Ru(CH₃C(CH₂)CH₃)Cl(CO)₃ on the mixed Al/Ru termination of RuAl(110) was studied in rev-vdW-DF2 (remark: a ligand is bound by another atom than usual), where its maximum Ru-C bond length within the adsorbate equals 2.28 Å, its longest C-C bond length in the adsorbate equals 1.50 Å, its maximum C-O bond length within the adsorbate equals 1.25 Å, its Ru-O bond length of the adsorbed species equals 2.26 Å and its Ru-Cl bond length of the adsorbed species equals 2.62 Å.
Within rev-vdW-DF2, the band of the W-O stretch of O bonded to Hf and three W (the 2nd highest in wavenumber of 3 such; one mode per cell) at the reacting site after the step HfCl4 → HfCl3* + Cl* on W(110), with half a layer of O in threefold hollows (2×1) (1.1 nm² cell) (remark: such values missed their lab check in r2SCAN+rVV10; the product may have lower forms) is found to have a harmonic frequency ω of 512 cm⁻¹.
Within harmonic transition-state theory on optB88-vdW//rev-vdW-DF2, the Rh(CH₂CHCH₂)(CO)* → Rh(CO)* + CH₂CHCH₂* step on a mixed Al/Rh-terminated RhAl(110) slab carrying 4.9 co-adsorbed AlCl per nm² (A = 1.01 nm²) (remark: the same calculation in rev-vdW-DF2 missed its lab check on clean surfaces' barriers) is found to have a log10(k_rev/s⁻¹) at 300 °C, per site at unit coverages of 6.1.
Rh_Mg in MgO (Fm3̄m) (μ_tot(q = +1) = 0 μB, μ_tot(q = 0) = 1 μB) was studied in DD-r²SCAN, where its generalised configuration coordinate offset ΔQ between the +1 and 0 charge states equals 1.58 amu^½ Å and its largest atomic displacement between the +1 and 0 charge states equals 0.22 Å.
Within r²SCAN, a Zn atom (bonded to 5 O; 2.92 Å from the defect) at an O vacancy with one H 2.1 Å away (charge -1; as H on metal; the missing O was bonded to 2 In, 1 Ga and 1 Zn; the metals nearest to the vacant site are In at 1.3 Å, In at 2.1 Å, Ga at 2.3 Å, Zn at 2.7 Å and Ga at 3.4 Å) in amorphous InGaZnO4 (cooled at 3 K/ps) (remark: such values missed their lab check; a learned potential made the glass; metals trap two of the electrons, and in HSE06 such forms are almost never as stable as charge +1) is found to have a ⁶⁷Zn quadrupole coupling C_Q (eQV_zz/h) of -26.2 MHz and a quadrupolar asymmetry of 0.57.
Within r²SCAN, a Si dangling bond (backed by three Si) near the interface of HfSiO4 on Si(001) (0.6 Å into the Si from interface 1, the upper (001) face of Si against HfSiO4, total charge 0, reaction: Si• + H2S → Si-SH + H) (remark: one path at one site in one model; the released atom ends up bonded, not free; an end point may not be fully relaxed; the path dips below its start; not checked against measurements) is found to have a reaction energy (negative = exothermic) of 0.20 eV.
Within r²SCAN, N on O's site next to Ti on Zr's site in monoclinic ZrO2 (P21/c) (charge +3, on the O site with 3 Zr at 2.05 to 2.16 Å) is found to have a q_Bader(O) for one atom 1.5 Å from the defect center of -0.84 e, a q_Bader(O) for one atom 1.9 Å from the defect center of -0.89 e, a q_Bader(O) for one atom 2.2 Å from the defect center of -1.33 e, a q_Bader(O) for one atom 2.5 Å from the defect center of -1.32 e, a q_Bader(O) for one atom 2.9 Å from the defect center of -1.29 e and a q_Bader(Zr) for one atom 2.9 Å from the defect center of 2.65 e.
A Si atom (bonded to 1 N at 1.84 Å, 2 Si at 2.38 to 2.49 Å and 1 Ge at 2.53 Å; bonded to the added N; 1.8 Å into the Si0.75Ge0.25 from the Si0.75Ge0.25/SiO2 interface at the channel's upper face) at N on Si's site with added H (charge 0; 3.2 Å into the Si0.75Ge0.25 from the Si0.75Ge0.25/SiO2 interface at the channel's upper face) in a stack of Si₀.₇₅Ge₀.₂₅(001) channel strained to Si with HfO₂/SiO₂ as gate dielectric was studied in r²SCAN ΔSCF on HSE06 geometries (remark: atoms' shifts narrowly missed their lab check; one small model of the interface; the alloy is an ordered stand-in; the frozen core made Si's shifts 12% too large in test molecules), where its Si 2p core-level shift relative to the same atom in the defect-free structure equals 1.02 eV.
A surface Zn atom (bonded to 4 O; 1.3 Å below the adsorbate-free surface's top heavy atom; one of 2 alike) beside the adsorbed product of the step O-ZnEt* + N2O → O-Zn(OEt)* + N2 (earlier: ZnEt2 binds at O-H and loses Et as C2H6) on (0001)-oriented wurtzite-phase ZnO, surface-hydroxylated to 5.6 bridging OH groups/nm² (coverage = 0.92/nm2) was studied in r²SCAN ΔSCF on r²SCAN+rVV10 geometries (remark: its lab check passed, but had no case like this; the slab has an unscreened polarization field; the slab's own field lowers the top's lines by roughly 0.2 eV against the substrate's; its calibration, in a metal, may not carry over; the product may have lower forms), where its Zn 2p3/2 BE (vs. E_vac of the adsorbate-free surface, one-point calibration to experiment) equals 1024.45 eV.
HCHO on ruthenium(0001) with a Me-amd precoverage of 3.1 per nm² (1.59 nm² cell, Me-amd: N,N'-dimethylacetamidinate) was studied in RPBE//rev-vdW-DF2 (remark: the same calculation in rev-vdW-DF2 missed its lab check on clean surfaces), where its E_ads (negative if bound) equals -0.05 eV.
*CH₂CH₂I → *C₂H₄ + *I over Pt(111) was studied in harmonic transition-state theory on rev-vdW-DF2 (remark: this method missed its lab check on barriers), where its base-10 logarithm of the forward reaction rate constant in s⁻¹ at 200 °C equals 12.7, its base-10 logarithm of the forward reaction rate constant in s⁻¹ at 300 °C equals 12.8, its base-10 logarithm of the forward reaction rate constant in s⁻¹ at 400 °C equals 12.9 and its log10(k_rev/s⁻¹) at 300 °C, per site at unit coverages equals 0.5.
Si on Ga's site at the P core of the perfect 60° dislocation in GaP (F4̄3m) (Burgers vector 1/2⟨110⟩, line along ⟨110⟩, glide plane (111), core structure: glide set, with a 5/7 ring and a single period, one defect per 15.4 Å of line) was studied in dielectric-dependent r²SCAN hybrid on r²SCAN geometries (remark: the same calculation in r2SCAN missed its lab check in Si; includes the potential of a charged line, which depends on the cell), where its defect–dislocation binding energy for q = +1, positive for attraction equals 0.63 eV.
The ligand transfer F* + SiHCl(CH3)2 → Cl* + SiHF(CH3)2, which hands Cl to a top Hf atom (originally bonded to 5 F and 1 O) on amorphous HfO2 with 6.7 F per nm² (1.19 nm² cell) was studied in ωB97M-V//r²SCAN+rVV10 (remark: not checked against measurements; one patch of a glass that a learned potential made; the surface is metastable, as it has a lower form), where its lowest bound-state energy found, referenced to the separated reactants equals -1.31 eV and its ΔE_rxn from the most strongly bound state found to the separated products equals 1.15 eV.
Within r²SCAN, a Zn atom (bonded to 4 O; 3.51 Å from the defect) at an O vacancy holding one H (charge -1; as H on metal; the missing O was bonded to 1 In and 3 Zn; nearest metals Zn at 1.9 Å, Zn at 2.0 Å, Zn at 2.1 Å, In at 2.6 Å and Zn at 3.1 Å) in amorphous indium-zinc oxide (1:5 In:Zn) (remark: not checked against measurements; a learned potential made the glass; metals trap two of the electrons, and in HSE06 such forms are almost never as stable as charge +1; without the cell's charged background, about 0.2 eV higher per unit of positive charge; with the core hole its sign may differ) is found to have an initial-state contribution to the Zn 1s binding energy shift from the average over Zn atoms in the defect-free film of -0.30 eV and an initial-state zinc 1s core-electron binding energy minus that of the same atom without the defect of -0.07 eV.
Within PBE0-D3(BJ) on r²SCAN+rVV10 geometries, the reaction Ga-O + H2 → Ga-H + H-O of one molecule with one Ga-O bond in amorphous Ga2O3 (at one 1.79 Å bond picked for a low transition state, with the attacked Ga bonded to 4 O, and the leaving O to 2 Ga at an angle of 103° to the bond) (remark: a learned potential made the glass) is found to have a calculated E_g(Γ) before the molecule arrives of 4.58 eV and a calculated Γ-point band gap of the supercell in the pre-reaction complex of 4.52 eV.
Sc_C in 4H-SiC (4H polytype, Sc on the hexagonal C site and relaxed off it, q = +3, 2 unpaired electrons, resembling an interstitial next to a vacancy) was studied in HSE (remark: from a small supercell, whose images affect the defect strongly), where its Sc self-force constant along the softest principal axis equals 16.4 eV/Å², its middle eigenvalue of the on-site force-constant matrix of Sc equals 25.8 eV/Å² and its on-site force constant of Sc along the stiffest direction equals 28.5 eV/Å².
amorphous SrTiO₃ with one added Rh atom (charge state q = +1, arithmetic mean over cells) was studied in DD-PBE0 on r²SCAN geometries (remark: not checked against measurements; a learned potential made the glass), where its overall barrier to travel 10 Å from the most stable position equals 2.56 eV.
Within r²SCAN-D4/SMD//B3LYP-D4 with no outer waters, the aqueous conversion of [Ta(C6H10NO4)(OH)2(H2O)] (distorted pentagonal bipyramidal, singlet, ligand bound by 2 alcohol O, 1 amine N and 1 carboxyl O) to [Ta(C6H10NO4)(OH)2] (octahedral, singlet, ligand bound by 2 alcohol O, 1 amine N and 1 carboxyl O) (balanced by liquid water; ligand, in any protonation state: bicinate) (remark: not checked against measurements) is found to have a ΔG° at 25 °C of -13.9 kJ mol⁻¹.
the surface reaction N₂H₄* → NH₂NH* + H* over Mo(110) in the presence of 2.3 adsorbed acac groups per nm² (1.75 nm² cell, acac: acetylacetonate) was studied in optB88-vdW//rev-vdW-DF2 (remark: the same calculation in rev-vdW-DF2 missed its lab check on clean surfaces' barriers; the layer has a lower arrangement that the search missed), where its E_a from the adsorbed reactant equals 1.02 eV and its E_TS − E(separately adsorbed products) equals 1.51 eV.
the aqueous conversion of [TeO2(C2H4NO2)(OH)3]²⁻ (octahedral, singlet, ligand bound by 1 amine N) to [TeO3(C2H4NO2)(OH)]²⁻ (trigonal bipyramidal, singlet, ligand bound by 1 amine N) (balanced by liquid water; ligand, in any protonation state: glycinate) was studied in LC-ωPBE-D3(BJ)/SMD//B3LYP-D4 with no outer waters (remark: not checked against measurements), where its ΔG° at 25 °C equals -0.1 kJ mol⁻¹.
B3-type AlN with cation-site occupancies of 12.5% Sr and 12.5% Hf (zero pressure, one Al₃₆Sr₆Hf₆N₄₈ SQS) was studied in r²SCAN+rVV10, where its Q_Bader(Al), mean equals 2.48 e, its Q_Bader(Hf), mean equals 2.28 e, its Q_Bader(Sr), mean equals 1.40 e and its Q_Bader(N), mean equals -2.32 e.
The band of the rock of CH3 bonded to N (mixed with the bend of OH bonded to Si; antisymmetric N-C stretch of CH3 bonded to N; the 3rd highest in wavenumber of 3 such; one mode per cell) at the reacting site after the step O-H* + Mo(NMe2)4 → O-Mo(NMe2)3* + HNMe2 on (101) surface of α-cristobalite SiO₂ with 4.9 Q³ silanols/nm² (simulation cell of 1.6 nm²) was studied in rev-vdW-DF2 (remark: not checked against measurements; the product may have lower forms), where its IR intensity per cell with the field normal to the surface equals 4.9 km/mol.
Ti diffusion along the Σ11 symmetric tilt grain boundary of fcc Ir with boundary plane (113) and tilt axis [11̄0] was studied in RPBE (remark: the same calculation in r2SCAN missed its lab check), where its Q ∥ [11̄0] (incl. any defect formation) equals 2.50 eV, its Q ∥ [332̄] (incl. any defect formation) equals 3.50 eV, its minimum activation energy over directions, referenced to bulk diffusion equals -1.65 eV and its difference between grain-boundary and bulk activation energies plus segregation energy (lowest-barrier direction) equals -1.65 eV.
Within HSE06-D3(BJ)//r²SCAN+rVV10, the reaction Ni(py)* + pyridine(g) → Ni(py)2* (py = pyridine) at a top Ni atom (originally bonded to 5 F) on NiF₂(110) slab (cell area 1.20 nm²) (remark: not checked against measurements; a state may be metastable) is found to have a reaction energy of the ligand's uptake of -0.37 eV.
Within r²SCAN+rVV10, Ta_Ge in Ge₄SeS₃ (P1̄) (ordered alloy, Wyckoff position 2i, coordinated by 3 S at an average distance of 2.44 Å) is found to have a Bader charge of the Ta atom in charge state +3 of 2.08 e, a Bader charge of the Ta atom in charge state +2 of 1.83 e, a Bader charge of the Ta atom in charge state +1 of 1.66 e and a Bader charge of the Ta atom in charge state -2 of 1.40 e.
Within PBEsol on r²SCAN+rVV10 geometries, a shorted capacitor of wurtzite Al₀.₆₇Sc₀.₃₃N (0001) on Pt(111) and under Au(111) (8 cation planes thick, ordered alloy with zigzag chains of the rarer cation, fcc Pt and fcc Au strained to fit the film, abrupt single-domain model, polarized toward the top interface) (remark: not checked against measurements) is found to have an electric field in the film perpendicular to the interfaces (positive in the polarisation direction) of -1.5 MV/cm.
Within rev-vdW-DF2, solid Co(C12H15Si)(cod) (C12H15Si has SMILES C[Si](C)(C)[c-]1ccc2ccccc21) (molecular crystal, space group Pbca, 8 formula units per primitive cell) (remark: this method missed its lab check on differences between like compounds; this functional's sublimation energies depend on the pseudopotentials) is found to have a vibrationless sublimation energy Δ_subE at 0 K of 124.1 kJ mol⁻¹, a latent heat of sublimation at 298 K, estimated by subtracting 2RT from the static energy of 119.1 kJ mol⁻¹, a static sublimation energy without molecular relaxation of 125.7 kJ mol⁻¹ and a ΔE_relax (isolated molecule, crystal geometry → optimized geometry) of -1.6 kJ mol⁻¹.
a substrate-free (101̄0) slab of 4 cation planes cut from hexagonal La₂O₃ (space group P-3m1) (2 HF adsorbed per side per 48 Å², (2×1) surface unit cell, indices of the 3.9 × 3.9 × 6.1 Å bulk cell) was studied in one-shot HSE06 on r²SCAN+rVV10 orbitals and geometries (remark: not checked against measurements; the bare film is only metastable; sensitive to the arrangement of H), where its shift in bulk-based ionization potential from the bare-slab value (averaged over both surfaces) equals 0.44 eV.
Within RPBE//r²SCAN+rVV10, the reaction Sn(tfac)* + F* + Htfac(g) → Sn(tfac)2* + HF(g) (tfac = trifluoroacetylacetonate) at a top Sn atom (originally bonded to 6 F) on SnF₄(001) slab (cell area 1.65 nm²) (remark: not checked against measurements) is found to have a reaction energy of the ligand's uptake of 0.41 eV.
Cl on O's site next to Mg on Al's site in alpha-Al2O3 (R-3c) (charge +1, spin 1/2, about C1 symmetry, nucleus: Cl with 3 Al at 2.13 to 2.26 Å and 1 Mg at 2.32 Å, part of the defect, 2.75 Å from the atom with the most spin) was studied in DD-PBE0 on HSE06 geometries (remark: this charge is never the stable one; the isotropic part lacks core polarization), where its ³⁵Cl isotropic HFCC equals 0.07 MHz and its A_aniso(³⁵Cl) (A∥ = A_iso + 2A_aniso) equals 1.65 MHz.
the gas-phase dissociation SbMe2(NHtBu) → SbMe(NHtBu) + CH3 was studied in CCSD(T)//ωB97X-D3(BJ) (remark: not checked against measurements), where its BDE at 0 K equals 2.44 eV.
A neutral S atom on Si's site in clean Si(001)-2×1 whose outermost atomic layer is As (surface supercell of 2.36 nm²) was studied in HSE06-D3(BJ)//r²SCAN+rVV10 (remark: r2SCAN+rVV10 missed its lab check; includes a rearrangement of the surface; may include the trapping of the dopant's carrier), where its energy change on moving the atom from the ninth to the second layer equals -0.60 eV, its layer-9-to-layer-3 segregation energy, inter-row position, negative values favour segregation equals -0.16 eV and its third-layer segregation energy under a dimer row, referenced to the ninth layer, negative if favourable equals -0.30 eV.